Calculated properties

optB88-vdW//rev-vdW-DF2 run on CHOH* dissociation to COH* + H* at the (0001) surface of ruthenium (remark: the same calculation in rev-vdW-DF2 missed its lab check; the saddle is mainly another motion than the bond's breaking) finished: activation barrier from the adsorbed reactant = 0.22 eV
optB88-vdW//rev-vdW-DF2 run on MoO₂I* dissociation to MoO₂* + I* at the (110) surface of molybdenum (remark: the same calculation in rev-vdW-DF2 missed its lab check; a bond is so stretched that an adsorbate may be little more than its pieces) finished: activation barrier from the adsorbed reactant = 0.08 eV